First-principles data

| formula | symmetry | case | functional | remark | result |
|---|---|---|---|---|---|
| dissociation of adsorbed CH<sub>3</sub>N into adsorbed CH<sub>3</sub> and N on Ni/Si-terminated NiSi(010) (b < a < c setting) | - | - | harmonic transition-state theory on RPBE//rev-vdW-DF2 | - | 200 °C forward rate constant, log10(k/s⁻¹) -5.3; 300 °C forward rate constant, log10(k/s⁻¹) -2.1; 400 °C forward rate constant, log10(k/s⁻¹) 0.2; log10 of the reverse rate coefficient in s⁻¹ per surface site at 300 °C, for unit coverages of the reacting species -5.7 |
| reaction SiIOCH(CH3)2* → CH3CH(CH3)O* + SiI* on C54-TiSi2(131) | - | - | non-spin-polarized r2SCAN+rVV10//rev-vdW-DF2 in VASP | the same calculation in rev-vdW-DF2 missed its lab check; these minima needn't be the lowest | forward reaction barrier relative to the local minimum directly before the TS 0.456 eV; reverse barrier height measured from the first local minimum past the saddle point 0.201 eV |
| hydroxylated β-Ga2O3(010), with 5.8 terminal OH and 5.8 bridging OH per nm² | - | C atom (in C4H10GaO3; bonded to 2 H, C and Ga; C-C 1.51 Å, C-Ga 1.98 Å) of the adsorbed product of the step O-GaEt2* + O3 → O-GaEt(CH2CH2-OOOH)* (earlier: GaEt3 binds at O-H and loses Et as C2H6), coverage 0.73 per nm² | r2SCAN on r2SCAN+rVV10 geometries | the product may have lower forms | Bader atomic charge q(C) in the electronic ground state -0.29 e; Bader charge of C with the core hole (hole charge included) -1.15 e; number of electrons gained by the adsorbate on core-hole formation from Bader analysis, which overestimates the charge transfer 0.16 |
| VN | P-6m2, no. 187 | tantalum interstitial migration | r²SCAN | - | Q<sub>B</sub>(Ta, TS) from Bader charge analysis 1.59 e; magnetic moment of Ta at the transition state 0 μB; transition-state relaxation volume 26.0 Å³; d<sub>min</sub>(Ta-N) at the TS 1.91 angstrom; d<sub>min</sub>(Ta-V) at the TS 2.20 angstrom |
| t-HfO<sub>2</sub>:Ca (P42/nmc) with 6.25% Ca on the cation sublattice and 3.12% charge-compensating V_O on the O sublattice | - | ε<sub>xx</sub> = ε<sub>yy</sub> = -2% referred to the polar phase's (001) plane, this phase's own lowest-energy orientation, one SQS realization, Hf<sub>30</sub>Ca<sub>2</sub>O<sub>62</sub> | r²SCAN | the same calculation in r2SCAN+rVV10 missed its lab check; the tetragonal cell is distorted, and is tetragonal only on average | ΔE relative to the polar Pca2_1 film -4.0 meV per formula unit |
| Si<sub>2</sub>N<sub>2</sub>O | Cmc2<sub>1</sub>, no. 36 | sinoite-type structure with c < b < a, uniaxial tensile loading along [100], all other stress components relaxed to zero | r²SCAN | - | d(Si–O) of the most stretched bond at tensile strain ε = 27.5% 1.853 angstrom |
| non-crystalline In-Zn oxide of metal composition In:Zn = 2:1 | - | O atom (bonded to 4 In at 2.10 to 2.19 Å), sample 7, generated by quenching, no defect introduced | r2SCAN with semicore states | such values missed their lab check; a learned potential made the glass | ¹⁷O quadrupolar coupling constant C_Q 1.59 MHz |
| β-Si<sub>3</sub>N<sub>4</sub>(0001) (NH<sub>2</sub>: 6.0 nm⁻², NH: 6.0 nm⁻²) | - | band of the antisymmetric N-H stretch of weakly hydrogen-bonded NH2 bonded to Si (7 modes per cell) at the reacting site before the step N-H* + HfI4 → N-HfI3* + HI, simulation cell of 1.5 nm² | rev-vdW-DF2 | such values missed their lab check in r2SCAN+rVV10 | intensity-weighted centroid of the harmonic frequencies 3491 cm-1 |
| β-ZrF<sub>4</sub>(100) with one added ZrF<sub>4</sub> unit | - | reaction Zr(dmae)2* + 2 F* → ZrF2(dmae)2(g) (dmae = 2-dimethylaminoethoxide) at the added Zr atom (originally bonded to 6 F), cell area 1.54 nm² | ωB97M-V//r2SCAN+rVV10 | not checked against measurements | desorption energy of the volatile etch product 3.55 eV |
| a shorted capacitor of tetragonal (P4mm) PbZr0.5Ti0.5O3 (001) between O-ended RuO2(101) electrodes | - | 11 cation planes thick, ending in (Zr,Ti)O2, ordered alloy, rutile RuO2 strained to fit the film, abrupt single-domain model, planes counted from the interface that the polarization points away from | r2SCAN+rVV10 | not checked against measurements; the electrode is strained by up to 5.5%; an electrode reconstructed | Bader charge averaged over the cations in cation plane 7 2.47 e; Bader charge averaged over the cations in cation plane 8 1.40 e; Bader charge averaged over the cations in cation plane 9 2.46 e; Bader charge averaged over the cations in cation plane 10 1.36 e; Bader charge averaged over the cations in cation plane 11 2.43 e |
| bare Rh(111) | - | band of the symmetric N-C stretch of CH3 bonded to N (one mode per cell) at the reacting site after the step SiMe3(NMe2) → SiMe3* + NMe2*, 1.0 nm² cell | r2SCAN+rVV10 | not checked against measurements; the product may have lower forms | infrared intensity I<sub>⊥</sub> (per cell, field perpendicular to the surface plane) 4.0 km/mol |
| Ga<sub>3</sub>AlP<sub>4</sub> | P-43m, no. 215 | hafnium on the aluminum site (Hf<sub>Al</sub>), alloy with an ordered atomic arrangement | HSE | spin-orbit coupling matters here, and is left out; less sure for a partly filled d or f shell; a charge may not be stable; this method missed its lab check | (0/-1) level relative to the valence band maximum 2.22 eV; (0/-1) level's depth below the conduction band minimum 0.07 eV |
| HCl adsorbed on (112)-oriented, Si-terminated tetragonal WSi<sub>2</sub> after prior adsorption of 7.2 O atoms/nm² | - | A = 1.24 nm² | optB88-vdW//rev-vdW-DF2 | the same calculation in rev-vdW-DF2 missed its lab check on clean surfaces; the surface itself rearranges; the layer rearranges into a lower form than its reference; the layer has a lower arrangement that the search missed; the search may have missed a lower arrangement of the layer; may include a further rebuilding of the surface | E<sub>ads</sub> (negative if bound) -0.24 eV; adsorption energy penalty vs. the clean surface (positive = weaker binding) 0.06 eV |
| the sublimation Ga2(C5H10N)2(Me)4(s) → Ga2(C5H10N)2(Me)4(g) (C5H10N has SMILES [NH-]C1CCCC1) | - | molecular crystal, space group P21, hypothetical packing copied from the Al analogue | r2SCAN-D4//rev-vdW-DF2 | the same calculation in rev-vdW-DF2 missed its lab check on differences between like compounds | magnitude of the static lattice energy (vibrations neglected) 113.7 kJ mol⁻¹; enthalpy of sublimation at 298 K 109.7 kJ mol⁻¹; DFT-D4 dispersion term in the electronic sublimation energy 79.2 kJ mol⁻¹ |
| amorphous In-Zn oxide (In:Zn = 1:2) | - | O atom (neighbours Zn at 1.97 Å (which has 4 O), Zn at 2.03 Å (4 O), In at 2.05 Å (4 O), Zn at 2.05 Å (4 O)), defect-free, quenched sample 5, 1 eV broadening, energy scale calibrated to ZnO's measured peak | r2SCAN with half a core hole | not checked against measurements; a learned potential made the glass | X-ray absorption cross-section σ at O K-edge peak 1 of 2 1.01 Mb; maximum cross-section σ<sub>max</sub> of O K-edge absorption peak 2 of 2 0.94 Mb |
| 2H-WSe2 | P63/mmc | N on Se's site next to Re on W's site, 2H polytype, at the measured lattice, charge 0, Cs symmetry, local vibrational mode: the highest of 4 | r²SCAN | - | KE(defect N)/KE(mode) 0.96; kinetic energy fraction of the mode localized on a W neighbor at 2.01 Å from the defect N 0.02; vibration angle of the defect's N atom with respect to the c-axis 54 deg |